Calculated properties

binary-encounter-Bethe (BEB) theory on Hartree-Fock orbitals with an ωB97M-V threshold run on gaseous Fe(chd)(CO)2, name: dicarbonyl(1,3-cyclohexadiene)iron (remark: not checked against measurements; its ionization threshold is unsure; Hartree-Fock's electronic state may differ from DFT's; a ground state's spin is unsure) finished: total electron-impact ionization cross section at 8 eV = 0.148 Å², total electron-impact ionization cross section at 10 eV = 0.712 Å², total electron-impact ionization cross section at 12 eV = 1.41 Å², total electron-impact ionization cross section at 15 eV = 2.99 Å², total electron-impact ionization cross section at 20 eV = 6.54 Å², total electron-impact ionization cross section at 30 eV = 13.0 Å²
binary-encounter-Bethe (BEB) theory on Hartree-Fock orbitals with an ωB97M-V threshold run on gaseous Nb(SH)3, name: tris(sulfanyl)niobium (remark: not checked against measurements; Hartree-Fock's electronic state may differ from DFT's) finished: total electron-impact ionization cross section at 8 eV = 0.0147 Å², total electron-impact ionization cross section at 10 eV = 0.261 Å², total electron-impact ionization cross section at 12 eV = 1.26 Å², total electron-impact ionization cross section at 15 eV = 3.87 Å², total electron-impact ionization cross section at 20 eV = 8.11 Å², total electron-impact ionization cross section at 30 eV = 13.0 Å²
binary-encounter-Bethe (BEB) theory on Hartree-Fock orbitals with an ωB97M-V threshold run on gaseous ReH, name: rhenium monohydride (remark: not checked against measurements; Hartree-Fock's electronic state may differ from DFT's) finished: total electron-impact ionization cross section at 8 eV = 0.0900 Å², total electron-impact ionization cross section at 10 eV = 0.553 Å², total electron-impact ionization cross section at 12 eV = 1.10 Å², total electron-impact ionization cross section at 15 eV = 2.19 Å², total electron-impact ionization cross section at 20 eV = 3.74 Å², total electron-impact ionization cross section at 30 eV = 5.37 Å²
binary-encounter-Bethe (BEB) theory on Hartree-Fock orbitals with an ωB97M-V threshold run on gaseous Si2H5(NiPr2), name: (diisopropylamino)disilane (remark: not checked against measurements) finished: total electron-impact ionization cross section at 8 eV = 0.0399 Å², total electron-impact ionization cross section at 10 eV = 0.477 Å², total electron-impact ionization cross section at 12 eV = 0.958 Å², total electron-impact ionization cross section at 15 eV = 3.17 Å², total electron-impact ionization cross section at 20 eV = 8.97 Å², total electron-impact ionization cross section at 30 eV = 17.7 Å²
binary-encounter-Bethe (BEB) theory on Hartree-Fock orbitals with an ωB97M-V threshold run on gaseous InMe2(NiPr2), name: (diisopropylamido)dimethylindium (remark: not checked against measurements) finished: total electron-impact ionization cross section at 8 eV = 0.170 Å², total electron-impact ionization cross section at 10 eV = 0.640 Å², total electron-impact ionization cross section at 12 eV = 1.48 Å², total electron-impact ionization cross section at 15 eV = 3.68 Å², total electron-impact ionization cross section at 20 eV = 9.90 Å², total electron-impact ionization cross section at 30 eV = 18.9 Å²
binary-encounter-Bethe (BEB) theory on Hartree-Fock orbitals with an ωB97M-V threshold run on gaseous ZrCl2I, name: dichloroiodozirconium (remark: not checked against measurements; Hartree-Fock's electronic state may differ from DFT's) finished: total electron-impact ionization cross section at 8 eV = 0.00926 Å², total electron-impact ionization cross section at 10 eV = 0.245 Å², total electron-impact ionization cross section at 12 eV = 0.887 Å², total electron-impact ionization cross section at 15 eV = 3.13 Å², total electron-impact ionization cross section at 20 eV = 7.16 Å², total electron-impact ionization cross section at 30 eV = 11.7 Å²
binary-encounter-Bethe (BEB) theory on Hartree-Fock orbitals with an ωB97M-V threshold run on gaseous InH2, name: indium dihydride (remark: not checked against measurements) finished: total electron-impact ionization cross section at 8 eV = 0.0758 Å², total electron-impact ionization cross section at 10 eV = 0.467 Å², total electron-impact ionization cross section at 12 eV = 0.960 Å², total electron-impact ionization cross section at 15 eV = 1.80 Å², total electron-impact ionization cross section at 20 eV = 3.05 Å², total electron-impact ionization cross section at 30 eV = 4.35 Å²
binary-encounter-Bethe (BEB) theory on Hartree-Fock orbitals with an ωB97M-V threshold run on gaseous Hf(NEtMe)4, name: tetrakis(ethylmethylamido)hafnium (TEMAH) (remark: not checked against measurements; Hartree-Fock's electronic state may differ from DFT's) finished: total electron-impact ionization cross section at 8 eV = 0.266 Å², total electron-impact ionization cross section at 10 eV = 1.37 Å², total electron-impact ionization cross section at 12 eV = 2.79 Å², total electron-impact ionization cross section at 15 eV = 6.45 Å², total electron-impact ionization cross section at 20 eV = 16.0 Å², total electron-impact ionization cross section at 30 eV = 30.6 Å²